Computed values

IO2F in Pca21 / at 0 K, r2SCAN+D4 / largest clamped Pockels coefficient r: 11.96 pm/V / largest clamped n³r: 73.1 pm/V / clamped n³r over the permittivity along the field in the best direction: 12.63 pm/V
Hf5Ca2O12 in P-1 / r2SCAN with independent particles and HSE06's gap, at long wavelengths / long-wave birefringence by independent particles: 0.051 / long-wave refractive index by independent particles: 1.98
MnPtO4 in P2/m, temperature: 300 / HSE06 hybrid DFT / share of the heat-carrying phonons' scattering that is by four-phonon collisions at 300 K by the Boltzmann equation in HSE06: 15.9 % / free path beyond which half of the heat is carried at 300 K by the Boltzmann equation in HSE06: 78.2 nm
TaOF3 in I4/m / the Bethe-Salpeter equation for an X-ray absorption spectrum (on r2SCAN's bands) / cross-section at the first peak of the O K edge by the Bethe-Salpeter equation: 3.17 Mb
half-Heusler CoZrAs / r2SCAN meta-GGA / energy of formation: -0.9 eV/atom
ordered SnTe0.5Se0.5 in Pmc2_1, temperature: 900, bands: hse06, carriers: electrons, doping: 19 / r2SCAN's bands fitted to HSE06's (without spin-orbit coupling) / band gap of the bands used, in HSE06: 0.82 eV
Mo3V2H in I-4m2 / r2SCAN meta-GGA / volume: 13 Å³/atom
SnAu2Li in Fm-3m, (111) facet / r2SCAN meta-GGA (remark: perhaps lowered by a distortion) / surface energy: 0.6 J/m2
Ta2NaKO6 in Fm-3m / r2SCAN meta-GGA / bulk modulus: 211 GPa
BaIr2Si2 in P21/c, (110) surface / r2SCAN meta-GGA / work function: 2.6 eV
MnZnS2 in I-42d, (102) facet / r2SCAN meta-GGA / ionization energy: 6.1 eV
Cr3V3GeSi in Ia-3 / DFT (PBEsol) / density: 7.09 g/cm³ / energy above competing phases: -2 meV/atom / states at Fermi level: 0.43 per eV per atom
Ni2ZnAl in Fm-3m / r2SCAN meta-GGA / volume: 12 Å³/atom
MgCd2In2As2Se2S in Imm2 / r2SCAN meta-GGA / bulk modulus: 54 GPa
ZnCdSiS4 in I-4 / r2SCAN meta-GGA / net moment: 0.0 μB/atom
Ga4NiSr16Si27 in P-6m2 / r2SCAN+rVV10 / calculated band gap: 0.0 eV
CuLiO in I4/mmm / r2SCAN+U / highest vibration at Γ, without the longitudinal shift: 620 cm⁻¹ / share of the strongest infrared line in the strength of all: 48 % / strength of the strongest infrared line: 520 km/mol per formula unit / strength per volume of all the infrared lines: 32.12 km/mol per Å³ / frequency of the strongest infrared line: 582 cm⁻¹
Sr2Te7O16 in P1 / HSE06 hybrid DFT / calculated band gap: 4.1 eV
MnZn3 in P63/mmc, (0001) surface / r2SCAN meta-GGA / work function: 4.4 eV
ZnCu2Li6Ge3 in Imm2, (031) facet / r2SCAN+rVV10 / surface energy: 0.9 J/m2
AuCuDy2Sr2Te3Se3 in P2_1/m, temperature: 300 / Boltzmann equation in r2SCAN+rVV10 / mean lattice thermal conductivity at 300 K by the Boltzmann equation in r2SCAN: 0.59 W/(m K) / lattice thermal conductivity in its worst direction at 300 K by the Boltzmann equation in r2SCAN: 0.39 W/(m K) / ratio of the best direction's lattice thermal conductivity to the worst's at 300 K by the Boltzmann equation in r2SCAN: 2.18 / mean width of the phonons, as a share of their frequency, in r2SCAN with dispersion forces at 300 K: 6.3 % / share of the lattice thermal conductivity that is tunnelling between modes in r2SCAN with dispersion forces at 300 K: 34 %
GdW2O6N in Pa-3 / HSE06 hybrid DFT / calculated band gap: 4.7 eV
Fe3Be2Si3 in P4/mmm / r2SCAN with spin-orbit coupling / inversion energy by r2SCAN (negative if inverted): -0.45 eV
InCd6Sb4I3 in R3, (10-11) facet / r2SCAN+rVV10 / surface energy: 0.4 J/m2
Zr2O in P-31m / r2SCAN meta-GGA / energy of formation: -2.0 eV/atom
MoKF4 in P2_1/c / HSE06 hybrid DFT / calculated least direct gap: 4.01 eV
ZnTlRbSiTe4 in C2/c, (11-2) facet / r2SCAN meta-GGA / surface energy: 0.1 J/m2
chalcopyrite SnMgSb2, (110) facet / r2SCAN meta-GGA / ionization energy: 5.0 eV
Ru3ScC in Pm-3m / r2SCAN meta-GGA / shear modulus: 152 GPa / Young's modulus: 380 GPa
spinel cadmium thioaluminate in Fd-3m / r2SCAN meta-GGA / density: 3.58 g/cm³ / energy above competing phases: 23 meV/atom / cohesive energy: 4.01 eV/atom; vs experiment: density = 3.65 g/cm³ (spinel, metastable high-pressure phase, X-ray density)
PtBe2S3 in P-4m2 / HSE06 hybrid DFT / calculated least direct gap: 2.64 eV / calculated band gap with spin-orbit coupling: 2.30 eV / density: 5.43 g/cm³ / energy above competing phases: 23 meV/atom
Co9Fe3Si4 in Cmmm / r2SCAN meta-GGA / density: 7.77 g/cm³ / energy above competing phases: -3 meV/atom / cohesive energy: 5.08 eV/atom / states at Fermi level: 0.17 per eV per atom